{"compound": "hydroxylated (0001) surface of α-Al2O3 with a bridging OH density of 15.3 nm⁻²", "system": "surface O atom (bonded to H and 2 Al, and to Al of the adsorbate; level with the adsorbate-free surface's top heavy atom) beside the adsorbed product of the step O-AlMe(OiPr)* + H2O → O-Al(OH)(OiPr)* + CH4 (earlier: AlMe2(OiPr) monomer binds at O-H and loses Me as CH4), surface coverage 0.73 nm⁻²", "method": "HSE06 ΔSCF on r²SCAN+rVV10 geometries", "remark": "its lab check passed, but had no case like this; the product may have lower forms", "O 1s binding energy (referenced to the vacuum level of the adsorbate-free surface, calibrated to one measured line) [eV]": 536.16, "ΔBE(O 1s) vs. the substrate peak [eV]": 2.00}
{"compound": "hydroxylated monoclinic HfO2(-111), with 2.3 terminal OH and 2.3 bridging OH per nm²", "system": "surface O atom (bonded to Hf, and to Zr of the adsorbate; accepting an H bond from O; level with the adsorbate-free surface's top heavy atom) beside the adsorbed product of the step O-Zr(NMe2)3* + H2O → O-Zr(NMe2)2(OH)* + HNMe2 (earlier: Zr(NMe2)4 binds at O-H and loses NMe2 as HNMe2), coverage 0.76 per nm²", "method": "HSE06 ΔSCF on r²SCAN+rVV10 geometries", "remark": "its lab check passed, but had no case like this; the product may have lower forms", "O 1s binding energy (referenced to the vacuum level of the adsorbate-free surface, calibrated to one measured line) [eV]": 534.90, "ΔBE(O 1s) vs. the substrate peak [eV]": -0.29}